We ran r2SCAN meta-GGA on NbO₁₂P₂SSc (Cc) and found that its mean electron effective mass is 4.80 electron masses.
When CsKSiOS2 (P-1) is calculated with r2SCAN+rVV10, the mean electron effective mass is 0.47 electron masses.
When Cu₂PuRa₂Se₅ (C2/m) is calculated with r2SCAN+rVV10, the mean electron effective mass is 4.60 electron masses.
We ran r2SCAN meta-GGA on AsCs₂NaO₄ (P2₁/m) and found that its mean electron effective mass is 0.42 electron masses.
When CsF₅SbTl (Cmcm) is calculated with r2SCAN meta-GGA, the mean electron effective mass is 0.87 electron masses.
We ran r2SCAN+rVV10 on I₆InRh (C2) and found that its mean electron effective mass is 1.40 electron masses.
When O₅Ru₂ (C2/m) is calculated with r2SCAN meta-GGA, the mean electron effective mass is 2.10 electron masses.
When C₁₉H₂₀INO₃ (P1) is calculated with r2SCAN+rVV10, the mean electron effective mass is 2.00 electron masses.